| Formula | Space group | Method | Reflectance at 450 nm [%] | Reflectance at 550 nm [%] | Reflectance at 633 nm [%] | Reflectance at 650 nm [%] |
|---|---|---|---|---|---|---|
| Ba2AgGa4Ge3 | P-4m2 | r2SCAN | 57 | 53 | 56 | 58 |
| Ba2IrGa3 | P63/mmc | r2SCAN | 44 | 42 | 47 | 46 |
| Ta₅AlGe₂ | #140 | r2SCAN | 46 | 51 | 50 | 51 |
| PtIn2Bi2Se2 | C2/m | r2SCAN+rVV10 | 51 | 48 | 47 | 48 |
| NaCl-type scandium(II) oxide | - | r2SCAN | 85 | 90 | 92 | 93 |
| Ag₅Au₄Zn₄ | #87 | r2SCAN | 65 | 75 | 83 | 85 |
| La₇Ga₃N₂ | #65 | r2SCAN | 50 | 56 | 58 | 58 |
| Ru2ZnGe | Fm-3m | r2SCAN | 49 | 38 | 26 | 28 |
| LaNi6Ga4 | P-6m2 | r2SCAN | 44 | 54 | 59 | 60 |
| YCu₉Sn₂ | #127 | r2SCAN | 62 | 63 | 65 | 65 |
| WRh₅ | #38 | r2SCAN | 67 | 70 | 70 | 70 |
| ordered Ba₀.₅Ca₀.₅RhSi | #99 | r2SCAN+rVV10 | 36 | 44 | 48 | 49 |
| Sm₂Te₅ | #63 | r2SCAN+rVV10 | 35 | 26 | 53 | 56 |
| LaPt₂Ge₂ | #11 | r2SCAN | 43 | 43 | 53 | 54 |
| La3Ni4Al2 | C2/m | r2SCAN | 54 | 55 | 57 | 58 |
| BaMgPt | #129 | r2SCAN | 40 | 46 | 57 | 58 |